Relaxed structures from a DFT study of Ca on Al's site next to Si on Al's site in Al2O3 (R-3c)

They can include metastable forms and reference structures, such as a clean host or a free molecule. Learned potentials proposed many of the starting structures, and made any amorphous part.

A periodic cell (Al74CaO114Si), relaxed in DD-r2SCAN (32.2% exact exchange):
190
Lattice="4.7188 10.8976 -4.2966 7.0782 -9.5354 -4.2966 -11.797 -1.3622 -4.2966" pbc="T T T"
O -0.745 -1.46 -11.812
O 1.63 0.123 -11.819
O -0.919 1.346 -11.846
Al -0.002 0.005 -10.984
Al -0.02 -2.704 -10.504
Al -2.356 1.351 -10.517
Al 2.359 1.369 -10.503
O -1.598 2.845 -9.796
O -3.816 4.046 -9.796
O -1.667 5.367 -9.796
O -1.641 -5.337 -9.661
O -3.805 -4.084 -9.678
O 0.903 -4.079 -9.672
O -1.644 -2.834 -9.667
O -3.998 -1.26 -9.673
O 0.711 -1.242 -9.662
O 5.443 -1.243 -9.666
O -1.455 0.002 -9.668
O 3.272 0.017 -9.652
O -4.002 1.231 -9.691
O 0.72 1.253 -9.678
O 5.452 1.259 -9.667
O 3.097 2.84 -9.679
O 0.933 4.092 -9.691
O 3.058 -2.805 -9.615
Al -4.726 -5.429 -8.849
Al -0.001 -5.447 -8.833
Al -2.369 -1.367 -8.828
Al 7.079 -1.364 -8.833
Al 2.346 -1.341 -8.814
Al -4.725 2.689 -8.846
Al 0.031 2.737 -8.846
Al 4.728 2.729 -8.832
Al -2.388 6.832 -8.846
Al -4.737 -8.171 -8.355
Al -2.363 -4.095 -8.359
Al 2.362 -4.07 -8.356
Al -0.009 0.008 -8.358
Al 4.723 -0.004 -8.355
Al 9.431 0.006 -8.358
Al -4.736 -0.006 -8.349
Al 2.371 4.075 -8.349
Al -4.717 8.189 -8.349
Ca -2.361 4.086 -8.006
O -0.925 -9.506 -7.514
O -3.101 -8.274 -7.523
O -5.539 -6.716 -7.49
O -0.723 -6.693 -7.524
O -3.296 -5.466 -7.533
O 1.452 -5.444 -7.534
O -5.428 -4.193 -7.549
O -0.726 -4.198 -7.523
O 3.998 -4.198 -7.529
O -3.084 -2.639 -7.516
O 1.63 -2.616 -7.501
O 6.355 -2.623 -7.534
O -5.642 -1.374 -7.522
O -0.916 -1.363 -7.519
O 3.804 -1.359 -7.505
O 8.524 -1.36 -7.523
O -3.096 -0.168 -7.512
O 1.629 -0.12 -7.513
O 6.361 -0.115 -7.524
O -5.548 1.423 -7.539
O -0.742 1.491 -7.547
O 4.026 1.466 -7.514
O 8.71 1.5 -7.533
O -3.452 2.436 -7.487
O 1.54 2.657 -7.539
O 6.18 2.734 -7.523
O -5.417 3.982 -7.547
O -0.386 3.966 -7.487
O 4.009 3.974 -7.522
O 8.749 4.066 -7.49
O -7.802 5.56 -7.519
O 1.691 5.576 -7.512
O -3.244 5.856 -7.487
O -0.922 6.786 -7.546
O -5.677 6.85 -7.512
O -3.073 8.178 -7.539
Al -2.357 -6.812 -6.683
Al 2.356 -6.807 -6.689
Al -4.724 -2.728 -6.687
Al -0.006 -2.725 -6.685
Al 4.723 -2.725 -6.689
Al 9.438 -2.72 -6.685
Al -7.121 1.345 -6.684
Al -2.369 1.293 -6.67
Al 2.393 1.334 -6.684
Al 7.075 1.359 -6.683
Al 4.722 5.446 -6.687
Al -4.775 5.491 -6.67
Al 0.063 5.475 -6.67
Al -2.354 9.579 -6.684
Si -7.079 -6.811 -6.573
Al 2.372 -9.529 -6.199
Al -4.713 -5.44 -6.22
Al -0.003 -5.45 -6.213
Al 4.718 -5.449 -6.218
Al -7.086 -1.365 -6.206
Al -2.369 -1.389 -6.207
Al 2.357 -1.378 -6.199
Al 7.077 -1.361 -6.213
Al -9.451 2.733 -6.199
Al -4.744 2.664 -6.21
Al 0.063 2.733 -6.21
Al 4.723 2.72 -6.206
Al 2.385 6.817 -6.207
Al 7.066 6.812 -6.22
Al -2.4 6.861 -6.21
O 3.096 -8.048 -5.356
O 0.921 -6.807 -5.379
O 5.627 -6.81 -5.381
O -1.63 -5.556 -5.376
O 3.084 -5.556 -5.381
O 7.779 -5.554 -5.356
O -8.731 -3.962 -5.394
O -3.996 -3.985 -5.372
O 0.719 -3.977 -5.381
O 5.442 -3.981 -5.381
O -6.166 -2.728 -5.382
O -1.445 -2.731 -5.37
O 3.277 -2.746 -5.356
O -8.729 -1.462 -5.382
O -4.001 -1.487 -5.366
O 0.721 -1.477 -5.364
O 5.44 -1.482 -5.379
O -6.372 0.101 -5.355
O -1.64 0.098 -5.375
O 3.081 0.096 -5.371
O 5.629 1.345 -5.383
O -8.537 1.369 -5.371
O 0.919 1.355 -5.37
O -6.366 2.612 -5.37
O -1.643 2.628 -5.423
O 3.096 2.605 -5.355
O -3.982 4.194 -5.423
O 5.443 4.197 -5.382
O -1.457 5.436 -5.423
O 3.287 5.452 -5.366
O 0.733 6.705 -5.375
O 5.447 6.706 -5.372
O 3.085 8.287 -5.37
O 0.916 9.537 -5.364
O -3.82 1.327 -5.319
O 0.759 4.202 -5.319
Al 4.739 -8.178 -4.552
Al 2.344 -4.103 -4.552
Al -2.352 -4.092 -4.531
Al -9.448 0.007 -4.535
Al -4.732 -0.022 -4.517
Al -0.003 -0.002 -4.537
Al 4.716 -0.012 -4.535
Al -2.361 4.086 -4.546
Al 2.383 4.086 -4.518
Al 4.718 8.183 -4.531
Al 2.369 -6.798 -4.058
Al -4.724 -2.736 -4.061
Al 0.007 -2.723 -4.062
Al 4.724 -2.741 -4.058
Al -7.079 1.368 -4.058
Al -2.377 1.356 -4.06
Al 2.353 1.359 -4.059
Al 0.012 5.437 -4.06
Al 4.729 5.451 -4.061
O 1.624 -5.328 -3.253
O 3.864 -4.163 -3.193
O -0.893 -4.075 -3.219
O -3.082 -2.836 -3.222
O 1.661 -2.846 -3.236
O -5.431 -1.253 -3.217
O -0.722 -1.254 -3.227
O 3.995 -1.272 -3.226
O -3.27 -0.004 -3.204
O 1.437 -0.004 -3.227
O 3.974 1.228 -3.218
O -5.446 1.25 -3.208
O -0.732 1.255 -3.237
O -3.084 2.838 -3.232
O 1.638 2.832 -3.208
O -0.918 4.084 -3.232
O 3.798 4.096 -3.217
O 1.636 5.344 -3.205
Al -2.357 -1.367 -2.388
Al 2.357 -1.359 -2.386
Al -0.004 2.72 -2.392
Al 0 -0.001 -1.916
O 0.906 -1.358 -1.08
O -1.636 -0.113 -1.085
O 0.713 1.477 -1.082

A periodic cell (Al74CaO114Si, charge -2), relaxed in DD-r2SCAN (32.2% exact exchange):
190
Lattice="4.7188 10.8976 -4.2966 7.0782 -9.5354 -4.2966 -11.797 -1.3622 -4.2966" pbc="T T T"
O -0.725 -1.463 -11.823
O 1.649 0.078 -11.796
O -0.977 1.377 -11.748
Al -0.004 0.017 -10.987
Al 2.356 1.358 -10.565
Al 0.001 -2.712 -10.501
Al -2.367 1.363 -10.483
O -1.603 -5.277 -9.655
O -3.8 -4.074 -9.662
O 0.915 -4.077 -9.664
O -1.637 -2.813 -9.671
O 3.069 -2.821 -9.679
O -4.003 -1.257 -9.663
O 0.717 -1.251 -9.668
O 5.441 -1.242 -9.674
O -1.453 -0.005 -9.66
O 3.275 0.006 -9.687
O -3.999 1.243 -9.65
O 0.722 1.25 -9.685
O 5.442 1.256 -9.684
O -1.638 2.843 -9.654
O 3.077 2.832 -9.696
O -3.796 4.072 -9.659
O 0.914 4.084 -9.669
O -1.629 5.334 -9.663
Al -4.7 -5.451 -8.82
Al 0.024 -5.442 -8.815
Al -2.361 -1.351 -8.832
Al 2.355 -1.335 -8.831
Al 7.058 -1.346 -8.826
Al -4.715 2.719 -8.83
Al 0.015 2.714 -8.831
Al 4.701 2.715 -8.843
Al -2.356 6.79 -8.823
Al -4.757 -8.183 -8.377
Al -2.346 -4.078 -8.351
Al 2.334 -4.058 -8.351
Al -4.737 -0.014 -8.355
Al 0.013 0.007 -8.352
Al 4.698 0.014 -8.353
Al 9.421 0.002 -8.352
Al -2.35 4.08 -8.355
Al 2.36 4.063 -8.352
Al -4.708 8.161 -8.319
O 3.808 -1.382 -7.563
O -0.753 1.478 -7.559
O 4.026 4.005 -7.583
O -0.908 -9.542 -7.542
O -3.084 -8.292 -7.541
O -5.433 -6.69 -7.498
O -0.704 -6.676 -7.493
O -3.257 -5.422 -7.493
O 1.448 -5.437 -7.511
O -5.434 -4.194 -7.515
O -0.714 -4.182 -7.511
O 3.904 -4.152 -7.496
O -3.079 -2.615 -7.52
O 1.615 -2.601 -7.519
O 6.355 -2.569 -7.524
O -5.635 -1.369 -7.503
O -0.918 -1.364 -7.522
O 8.519 -1.354 -7.514
O -3.099 -0.12 -7.528
O 1.634 -0.109 -7.526
O 6.346 -0.095 -7.519
O -5.419 1.479 -7.513
O 4.005 1.481 -7.548
O 8.691 1.463 -7.507
O -3.258 2.721 -7.505
O 1.432 2.725 -7.53
O 6.172 2.721 -7.521
O -5.409 3.991 -7.526
O -0.726 3.98 -7.512
O 8.666 3.973 -7.473
O 1.635 5.546 -7.507
O -7.796 5.576 -7.519
O -3.077 5.551 -7.521
O -5.634 6.804 -7.512
O -0.902 6.807 -7.527
O -3.069 8.033 -7.499
Al -7.071 -6.821 -6.684
Al -2.365 -6.821 -6.693
Al 2.367 -6.806 -6.678
Al -4.706 -2.738 -6.685
Al -0.003 -2.714 -6.674
Al 4.709 -2.715 -6.692
Al 9.439 -2.704 -6.682
Al -2.347 1.338 -6.691
Al 7.07 1.361 -6.675
Al -0.008 5.445 -6.678
Al 4.715 5.438 -6.691
Al -4.708 5.458 -6.677
Al -2.369 9.539 -6.687
Al -7.001 1.457 -6.624
Al 2.361 1.371 -6.497
Al 2.354 -9.538 -6.206
Al -4.713 -5.456 -6.204
Al -0.003 -5.449 -6.196
Al 4.692 -5.409 -6.185
Al -7.014 -1.403 -6.178
Al -2.363 -1.376 -6.217
Al 2.36 -1.351 -6.224
Al 7.066 -1.357 -6.202
Al -4.663 2.747 -6.203
Al -0.001 2.723 -6.222
Al 4.737 2.725 -6.249
Al -9.389 2.804 -6.18
Al -2.364 6.827 -6.209
Al 2.361 6.799 -6.204
Al 7.081 6.768 -6.208
O 3.126 0.048 -5.468
O 3.153 2.706 -5.527
O 3.071 -8.068 -5.365
O 0.917 -6.816 -5.376
O -1.641 -5.56 -5.37
O 3.055 -5.551 -5.367
O -8.711 -4.053 -5.361
O -3.985 -3.985 -5.367
O 0.72 -3.979 -5.361
O 5.442 -3.947 -5.355
O -6.136 -2.76 -5.365
O -1.453 -2.735 -5.372
O 3.268 -2.721 -5.367
O -3.998 -1.484 -5.373
O 0.719 -1.484 -5.362
O 5.439 -1.462 -5.368
O -6.341 0.116 -5.367
O -1.656 0.083 -5.422
O -3.8 1.351 -5.37
O 0.819 1.367 -5.443
O 5.633 1.365 -5.357
O -3.983 4.22 -5.37
O 5.469 4.208 -5.391
O -1.454 5.483 -5.414
O 3.289 5.458 -5.375
O 0.725 6.71 -5.364
O 5.443 6.702 -5.371
O 3.067 8.265 -5.353
O 0.887 9.519 -5.377
O 5.507 -6.735 -5.251
O 7.896 -5.516 -5.277
O -8.604 -1.645 -5.296
O -8.389 1.56 -5.3
O -1.634 2.622 -5.339
O -6.257 2.655 -5.346
O 0.718 4.193 -5.333
Al -9.507 -0.001 -4.697
Al 0.031 0.025 -4.59
Al 4.637 0.015 -4.575
Al 2.445 4.018 -4.606
Al 4.698 -8.16 -4.505
Al -2.356 -4.103 -4.531
Al 2.362 -4.079 -4.534
Al -4.724 -0.012 -4.529
Al -2.368 4.139 -4.529
Al 4.713 8.171 -4.53
Al 2.348 -6.811 -4.058
Al -4.716 -2.738 -4.06
Al 0.002 -2.743 -4.054
Al 4.728 -2.718 -4.069
Al -2.386 1.321 -4.081
Al 0.015 5.5 -4.07
Al 4.75 5.473 -4.068
Al -7.077 1.37 -4.019
O -0.837 0.96 -3.273
O 1.949 2.84 -3.32
O -1.079 4.357 -3.262
O 1.636 -5.338 -3.22
O -0.918 -4.105 -3.225
O 3.813 -4.095 -3.225
O -3.088 -2.852 -3.22
O 1.647 -2.856 -3.221
O -0.71 -1.363 -3.168
O -5.455 -1.264 -3.235
O 4.003 -1.258 -3.215
O -3.308 -0.033 -3.232
O 1.505 -0.017 -3.221
O -5.435 1.253 -3.215
O 4.028 1.26 -3.178
O -3.069 2.828 -3.215
O 3.902 4.155 -3.202
O 1.646 5.333 -3.203
Si 2.4 1.363 -2.748
Ca -0.033 2.731 -2.594
Al -2.374 -1.386 -2.39
Al 2.393 -1.449 -2.339
Al -0.089 -0.069 -1.866
O 0.929 -1.395 -1.072
O -1.714 -0.146 -1.055
O 0.479 1.3 -0.845

A periodic cell (Al74CaO114Si, charge +1, net moment 1 μB), relaxed in r2SCAN:
190
Lattice="4.7594 10.9914 -4.332 7.1392 -9.6175 -4.332 -11.8986 -1.3739 -4.332" pbc="T T T"
O -0.749 -1.476 -11.91
O 1.649 0.119 -11.922
O -0.925 1.356 -11.942
Al 0.001 -0.005 -11.085
Al -0.017 -2.732 -10.588
Al -2.381 1.356 -10.605
Al 2.391 1.368 -10.606
O -1.603 2.863 -9.869
O -3.828 4.09 -9.855
O -1.664 5.403 -9.865
O -3.837 -4.118 -9.763
O 0.914 -4.114 -9.751
O -4.035 -1.268 -9.756
O 5.493 -1.265 -9.751
O -4.037 1.245 -9.769
O 0.739 1.248 -9.771
O 3.117 2.864 -9.759
O 0.939 4.132 -9.783
O -1.653 -5.383 -9.742
O -1.657 -2.857 -9.749
O 3.09 -2.834 -9.7
O 0.719 -1.255 -9.74
O -1.463 0.006 -9.744
O 3.303 0.012 -9.736
O 5.495 1.265 -9.744
Al 0.039 2.722 -8.997
Al -4.765 -5.474 -8.933
Al 0 -5.494 -8.912
Al -2.392 -1.38 -8.907
Al 2.369 -1.355 -8.893
Al 7.14 -1.373 -8.906
Al -4.755 2.722 -8.916
Al 4.776 2.754 -8.908
Al -2.408 6.882 -8.927
Al 2.427 4.176 -8.467
Al -4.78 -8.245 -8.425
Al -2.38 -4.126 -8.43
Al 2.376 -4.103 -8.426
Al -4.779 -0.004 -8.42
Al -0.013 -0.003 -8.423
Al 4.758 -0.006 -8.427
Al 9.513 0.004 -8.424
Al -4.754 8.255 -8.419
Ca -2.308 4.116 -8.053
O 1.553 2.728 -7.684
O -0.93 -9.593 -7.576
O -3.127 -8.35 -7.589
O -5.583 -6.776 -7.55
O -0.73 -6.754 -7.585
O -3.324 -5.511 -7.604
O 1.463 -5.49 -7.595
O -5.472 -4.229 -7.613
O -0.731 -4.233 -7.586
O 4.033 -4.232 -7.595
O -3.109 -2.658 -7.582
O 6.406 -2.65 -7.603
O 1.644 -2.63 -7.565
O -5.69 -1.385 -7.586
O -0.926 -1.373 -7.579
O 3.833 -1.367 -7.566
O 8.594 -1.372 -7.586
O -3.124 -0.166 -7.58
O 1.641 -0.1 -7.576
O 6.408 -0.116 -7.587
O -5.582 1.439 -7.598
O -0.735 1.518 -7.601
O 4.031 1.489 -7.58
O 8.784 1.512 -7.594
O 6.225 2.754 -7.587
O -5.467 4.013 -7.606
O 4.044 4.017 -7.592
O -7.868 5.607 -7.582
O 1.711 5.63 -7.576
O -3.259 5.877 -7.557
O -0.916 6.82 -7.612
O -5.719 6.905 -7.575
O -3.093 8.231 -7.602
O -3.466 2.486 -7.548
O -0.268 3.949 -7.529
O 8.825 4.1 -7.542
Al -2.382 -6.87 -6.77
Al 2.374 -6.866 -6.745
Al -4.762 -2.748 -6.749
Al -0.007 -2.748 -6.743
Al 4.763 -2.748 -6.745
Al 9.522 -2.742 -6.743
Al -2.408 1.296 -6.732
Al 2.416 1.33 -6.7
Al -7.173 1.358 -6.74
Al 7.133 1.37 -6.741
Al -4.812 5.53 -6.733
Al 4.772 5.496 -6.741
Al 0.1 5.558 -6.691
Al -2.369 9.652 -6.745
Si -7.136 -6.867 -6.63
Al -4.749 -5.477 -6.285
Al 0.003 -5.492 -6.27
Al 4.757 -5.498 -6.258
Al -7.143 -1.38 -6.254
Al -2.389 -1.399 -6.26
Al 7.138 -1.371 -6.262
Al -4.784 2.694 -6.259
Al 4.765 2.752 -6.254
Al -2.424 6.913 -6.268
Al 2.426 6.885 -6.253
Al 7.132 6.87 -6.265
Al 2.391 -9.613 -6.246
Al 2.379 -1.397 -6.245
Al -0.004 2.72 -6.158
Al -9.529 2.755 -6.244
O -1.681 2.662 -5.465
O -4.02 4.23 -5.462
O -1.459 5.457 -5.497
O 3.121 -8.118 -5.397
O 0.926 -6.864 -5.424
O 5.675 -6.872 -5.424
O -1.646 -5.591 -5.43
O 3.11 -5.605 -5.422
O 7.846 -5.604 -5.403
O -8.802 -3.999 -5.439
O -4.024 -4.017 -5.42
O 0.726 -4.01 -5.425
O 5.489 -4.016 -5.426
O -6.216 -2.757 -5.425
O 3.308 -2.772 -5.4
O -1.453 -2.746 -5.416
O -8.8 -1.478 -5.429
O -4.034 -1.499 -5.412
O 0.73 -1.487 -5.409
O 5.487 -1.496 -5.426
O -6.425 0.1 -5.4
O -1.653 0.107 -5.424
O 3.104 0.096 -5.408
O -3.852 1.339 -5.367
O -8.609 1.378 -5.416
O 0.93 1.367 -5.42
O 5.67 1.359 -5.431
O -6.42 2.632 -5.413
O 3.109 2.627 -5.415
O 0.763 4.222 -5.356
O 5.494 4.235 -5.426
O 3.316 5.497 -5.411
O 0.753 6.759 -5.41
O 5.497 6.762 -5.416
O 3.117 8.362 -5.414
O 0.924 9.617 -5.408
Al 4.78 -8.253 -4.594
Al -2.372 -4.102 -4.575
Al 2.364 -4.139 -4.591
Al -9.528 0.002 -4.585
Al -4.775 -0.024 -4.559
Al -0.008 -0.015 -4.567
Al 4.761 -0.015 -4.573
Al -2.399 4.13 -4.568
Al 2.41 4.122 -4.551
Al 4.764 8.252 -4.569
Al 2.391 -6.857 -4.088
Al -4.763 -2.761 -4.099
Al 4.767 -2.764 -4.09
Al 0.015 -2.747 -4.093
Al -7.137 1.377 -4.092
Al -2.409 1.362 -4.082
Al 2.38 1.368 -4.065
Al 0.018 5.478 -4.068
Al 4.772 5.497 -4.091
O 1.647 -5.376 -3.273
O 1.68 -2.872 -3.263
O -0.728 -1.265 -3.254
O 4.032 -1.282 -3.254
O 1.448 -0.004 -3.254
O -0.738 1.269 -3.274
O -3.113 2.862 -3.255
O -0.928 4.116 -3.259
O 3.904 -4.196 -3.212
O -0.898 -4.109 -3.246
O -3.107 -2.86 -3.249
O -5.477 -1.269 -3.244
O -3.301 -0.007 -3.23
O 4.014 1.241 -3.245
O -5.492 1.258 -3.233
O 1.651 2.854 -3.236
O 3.833 4.126 -3.248
O 1.655 5.386 -3.229
Al -2.378 -1.377 -2.408
Al 2.381 -1.374 -2.409
Al -0.005 2.74 -2.409
Al 0.001 -0.006 -1.926
O 0.918 -1.373 -1.09
O -1.649 -0.114 -1.096
O 0.719 1.487 -1.094

A periodic cell (Al74CaO114Si), relaxed in r2SCAN:
190
Lattice="4.7594 10.9914 -4.332 7.1392 -9.6175 -4.332 -11.8986 -1.3739 -4.332" pbc="T T T"
O -0.75 -1.473 -11.91
O 1.644 0.125 -11.916
O -0.926 1.358 -11.945
Al -0.001 0.005 -11.077
Al -0.019 -2.728 -10.589
Al -2.376 1.362 -10.602
Al 2.38 1.381 -10.587
O -1.613 2.868 -9.875
O -3.849 4.084 -9.875
O -1.678 5.413 -9.875
O -3.837 -4.119 -9.758
O 0.912 -4.114 -9.752
O -4.032 -1.271 -9.753
O -4.036 1.242 -9.77
O 0.726 1.265 -9.758
O 3.124 2.865 -9.759
O 0.941 4.127 -9.77
O -1.654 -5.382 -9.741
O -1.657 -2.858 -9.747
O 3.085 -2.83 -9.695
O 0.718 -1.252 -9.743
O 5.49 -1.254 -9.746
O -1.467 0.003 -9.749
O 3.301 0.017 -9.732
O 5.5 1.269 -9.747
Al -4.766 -5.474 -8.925
Al 0 -5.494 -8.909
Al -2.389 -1.378 -8.903
Al 2.367 -1.353 -8.889
Al 7.14 -1.376 -8.909
Al -4.764 2.714 -8.921
Al 0.031 2.761 -8.921
Al 4.77 2.752 -8.907
Al -2.408 6.89 -8.92
Al -4.777 -8.242 -8.422
Al -2.383 -4.13 -8.426
Al 2.383 -4.105 -8.423
Al -4.776 -0.006 -8.416
Al -0.008 0.009 -8.425
Al 4.764 -0.004 -8.422
Al 9.512 0.006 -8.426
Al 2.392 4.11 -8.416
Al -4.757 8.26 -8.416
Ca -2.38 4.122 -8.072
O -0.933 -9.588 -7.576
O -3.126 -8.345 -7.586
O -5.583 -6.774 -7.551
O -0.729 -6.751 -7.586
O -3.324 -5.513 -7.595
O 1.465 -5.491 -7.596
O -5.473 -4.229 -7.613
O -0.732 -4.233 -7.586
O 4.034 -4.234 -7.59
O -3.11 -2.661 -7.578
O 1.644 -2.638 -7.563
O 6.41 -2.646 -7.596
O -5.691 -1.386 -7.584
O -0.924 -1.375 -7.582
O 3.838 -1.371 -7.567
O 8.598 -1.372 -7.586
O -3.122 -0.168 -7.575
O 1.644 -0.121 -7.576
O 6.416 -0.116 -7.586
O -5.594 1.436 -7.601
O -0.747 1.504 -7.609
O 4.061 1.479 -7.576
O 8.786 1.512 -7.595
O 1.552 2.682 -7.601
O 6.234 2.758 -7.586
O -5.464 4.016 -7.609
O 4.044 4.009 -7.584
O 8.823 4.099 -7.551
O -7.869 5.609 -7.582
O 1.705 5.624 -7.575
O -0.93 6.845 -7.609
O -5.724 6.909 -7.575
O -3.1 8.247 -7.601
O -3.48 2.462 -7.548
O -0.393 4 -7.548
O -3.268 5.904 -7.548
Al -2.377 -6.871 -6.74
Al 2.377 -6.865 -6.746
Al -4.764 -2.751 -6.745
Al -0.006 -2.749 -6.742
Al 4.764 -2.748 -6.746
Al 9.521 -2.743 -6.742
Al -2.389 1.306 -6.727
Al 2.414 1.347 -6.741
Al -7.181 1.357 -6.741
Al 7.136 1.372 -6.74
Al -4.815 5.537 -6.727
Al 0.063 5.522 -6.727
Al 4.764 5.493 -6.745
Al -2.374 9.661 -6.741
Si -7.14 -6.87 -6.627
Al -4.752 -5.487 -6.27
Al -0.002 -5.497 -6.263
Al 4.759 -5.496 -6.267
Al -7.146 -1.377 -6.255
Al -2.389 -1.4 -6.257
Al 7.139 -1.372 -6.263
Al -4.783 2.688 -6.259
Al 4.764 2.744 -6.255
Al 0.062 2.757 -6.259
Al -2.42 6.919 -6.259
Al 2.406 6.875 -6.257
Al 7.127 6.872 -6.27
Al 2.393 -9.611 -6.248
Al 2.378 -1.389 -6.248
Al -9.532 2.757 -6.248
O -1.656 2.651 -5.467
O -4.016 4.23 -5.467
O -1.469 5.484 -5.467
O 3.124 -8.117 -5.4
O 0.929 -6.865 -5.424
O 5.676 -6.869 -5.425
O -1.644 -5.604 -5.421
O 3.111 -5.604 -5.425
O 7.847 -5.601 -5.4
O -8.806 -3.996 -5.438
O -4.029 -4.019 -5.417
O 0.725 -4.011 -5.426
O 5.489 -4.015 -5.425
O -6.219 -2.751 -5.426
O -1.457 -2.754 -5.415
O 3.306 -2.769 -5.4
O -8.803 -1.475 -5.427
O -4.035 -1.5 -5.41
O 0.728 -1.489 -5.409
O 5.488 -1.495 -5.424
O -6.426 0.102 -5.4
O -1.653 0.099 -5.42
O 3.108 0.098 -5.416
O -3.852 1.339 -5.363
O -8.609 1.381 -5.416
O 0.928 1.367 -5.414
O 5.678 1.357 -5.427
O -6.42 2.634 -5.414
O 3.124 2.628 -5.4
O 0.765 4.238 -5.363
O 5.491 4.234 -5.426
O 3.315 5.499 -5.411
O 0.74 6.762 -5.42
O 5.495 6.764 -5.417
O 3.112 8.359 -5.415
O 0.925 9.619 -5.409
Al 4.78 -8.249 -4.593
Al -2.372 -4.127 -4.571
Al 2.363 -4.138 -4.593
Al -9.529 0.007 -4.575
Al -4.772 -0.021 -4.557
Al -0.003 -0.001 -4.577
Al 4.757 -0.012 -4.575
Al -2.38 4.122 -4.586
Al 2.404 4.121 -4.557
Al 4.759 8.253 -4.571
Al 2.389 -6.856 -4.09
Al -4.764 -2.759 -4.093
Al 4.766 -2.764 -4.09
Al 0.008 -2.746 -4.094
Al -7.139 1.38 -4.09
Al -2.397 1.368 -4.091
Al 2.374 1.371 -4.09
Al 0.013 5.484 -4.091
Al 4.77 5.498 -4.093
O 1.638 -5.373 -3.281
O 1.676 -2.87 -3.263
O -0.728 -1.265 -3.254
O 4.03 -1.283 -3.254
O 1.45 -0.004 -3.254
O -0.738 1.266 -3.264
O -3.11 2.863 -3.258
O -0.925 4.119 -3.258
O 3.897 -4.196 -3.219
O -0.901 -4.11 -3.246
O -3.108 -2.86 -3.25
O -5.478 -1.263 -3.244
O -3.298 -0.004 -3.231
O 4.009 1.239 -3.244
O -5.492 1.261 -3.235
O 1.653 2.857 -3.235
O 3.832 4.132 -3.244
O 1.651 5.39 -3.231
Al -2.377 -1.379 -2.41
Al 2.379 -1.371 -2.408
Al -0.004 2.743 -2.414
Al 0.001 -0.001 -1.931
O 0.915 -1.37 -1.089
O -1.649 -0.114 -1.094
O 0.72 1.49 -1.092
